Simulation summary

According to r²SCAN+rVV10, the band of the rock of NH2 bonded to Si (mixed with the motion of the slab's own bonds; Si-N stretch of NH2 bonded to Si; the lower in wavenumber of 2 such; 4 modes per cell) at the reacting site before the step N-H* + HfCl4 → N-HfCl3* + HCl on amorphous Si3N4 with 4.3 NH2 and 4.3 NH per nm² (1.2 nm² cell) (remark: such values missed their lab check in r2SCAN+rVV10; one small patch, and a learned potential made the glass) has a ν̃_harm of the band's lowest-wavenumber component of 856 cm⁻¹ and a harmonic vibrational frequency of the band's highest mode of 896 cm⁻¹.

According to r²SCAN+rVV10, the band of the twist of CH2 bonded to C and N (2 modes per cell) at the reacting site after the step O-H* + SiMe3(NEt2) → O-SiMe2(NEt2)* + CH4 on α-cristobalite SiO2(101) with 4.9 single silanols per nm² (1.6 nm² cell) (remark: such values missed their lab check in r2SCAN+rVV10; the product may have lower forms) has a ν̃_harm of the band's lowest-wavenumber component of 1331 cm⁻¹ and a harmonic vibrational frequency of the band's highest mode of 1354 cm⁻¹.